Computed values

compound; method; result
Mg(10-11) (P6_3/mmc) grown on HfSiO4(100) (I4_1/amd); r²SCAN+rVV10; "minimum atom–atom distance between film and substrate 1.95 angstrom; interfacial dipole 0.06 eV"
P63/mmc Tb(0001) on P63mc ZnS(10-10) [4H polytype]; r²SCAN+rVV10; "minimum atom–atom distance between film and substrate 2.68 angstrom; interfacial dipole -0.55 eV"
Cs(110) (Im-3m) grown on Na2PtO2(001) (Immm); r²SCAN+rVV10; "minimum atom–atom distance between film and substrate 3.03 angstrom; interfacial dipole 0.89 eV"
YRh2(111) (Fd-3m) grown on WS2(0001) (P6_3/mmc); r²SCAN+rVV10; "minimum atom–atom distance between film and substrate 2.34 angstrom; interfacial dipole -1.09 eV"
P63/mmc Hf(0001) on P63mc CdS(0001)A; r²SCAN+rVV10; "minimum atom–atom distance between film and substrate 2.51 angstrom; interfacial dipole 0.76 eV"
Pnma Ru2Si(010) on Pnma GeS(001); r²SCAN+rVV10; "minimum atom–atom distance between film and substrate 2.26 angstrom; interfacial dipole 0.31 eV"
Pt2Si(100) (I4/mmm) grown on RuGa2(111) (Fddd); r²SCAN+rVV10; "minimum atom–atom distance between film and substrate 2.46 angstrom; interfacial dipole 0.69 eV"
P63/mmc Dy(0001) on Pnma SnS(100); r²SCAN+rVV10; "minimum atom–atom distance between film and substrate 2.57 angstrom; interfacial dipole -0.59 eV"
NiAs(10-10) (P6_3/mmc) grown on La2Zr2O7(110) (Fd-3m); r²SCAN+rVV10; "minimum atom–atom distance between film and substrate 1.80 angstrom; interfacial dipole 1.57 eV"
NbRh3(111) (Pm-3m) grown on Tl2O(0001) (R-3m); r²SCAN+rVV10; "minimum atom–atom distance between film and substrate 2.65 angstrom; interfacial dipole 1.25 eV"
CuAl(001) (C2/m) grown on PrOI(001) (P4/nmm); r²SCAN+rVV10; "minimum atom–atom distance between film and substrate 2.93 angstrom; interfacial dipole 0.76 eV"
Cu15Si4(100) (I-43d) grown on Mg2NF(001) (I4_1/amd); r²SCAN+rVV10; "minimum atom–atom distance between film and substrate 1.84 angstrom; interfacial dipole 2.19 eV"
Pt(100) (Fm-3m) grown on BaSiO3(001) (P2_12_12_1); r²SCAN+rVV10; "minimum atom–atom distance between film and substrate 2.10 angstrom; interfacial dipole 2.64 eV"
Im-3 IrSb3(110) on F-43m BP(110); r²SCAN+rVV10; minimum atom–atom distance between film and substrate 2.19 angstrom
CrB(010) (Cmcm) grown on TaN(11-20) (P-62m); r²SCAN+rVV10; minimum atom–atom distance between film and substrate 2.05 angstrom
Fd-3m TiW(100) [bcc (100)] on R3m GeTe(11-20); r²SCAN+rVV10; "minimum atom–atom distance between film and substrate 2.46 angstrom; interfacial dipole -0.66 eV"
ZrTe2(0001) (P-3m1) grown on SrCO3(001) (Pnma); r²SCAN+rVV10; "minimum atom–atom distance between film and substrate 3.21 angstrom; interfacial dipole 0.44 eV"
Pm-3m FeCo(110) on R-3m Bi2Se3(0001); r²SCAN+rVV10; "minimum atom–atom distance between film and substrate 2.39 angstrom; interfacial dipole -0.27 eV"
ErMg(110) (Pm-3m) grown on InGaN2(100) (Pmc2_1) [wurtzite (11-20)]; r²SCAN+rVV10; "minimum atom–atom distance between film and substrate 2.10 angstrom; interfacial dipole 0.06 eV"
Ir(100) (Fm-3m) grown on FeGa3(001) (P4_2/mnm); r²SCAN+rVV10; "minimum atom–atom distance between film and substrate 2.46 angstrom; interfacial dipole 1.37 eV"
WP2(010) (Cmc2_1) grown on B6As(10-11) (R-3m); r²SCAN+rVV10; "minimum atom–atom distance between film and substrate 1.88 angstrom; interfacial dipole -0.34 eV"
Nb(110) (Im-3m) grown on Ba3As2O8(01-12) (R-3m); r²SCAN+rVV10; "minimum atom–atom distance between film and substrate 2.14 angstrom; interfacial dipole 2.45 eV"
TiSi2(001) (Cmcm) grown on InGaZnO4(11-20) (R3m); r²SCAN+rVV10; "minimum atom–atom distance between film and substrate 1.71 angstrom; interfacial dipole 0.56 eV"
P-6m2 WC(10-11) on Fm-3m Mg2Ge(111); r²SCAN+rVV10; "minimum atom–atom distance between film and substrate 2.22 angstrom; interfacial dipole 1.40 eV"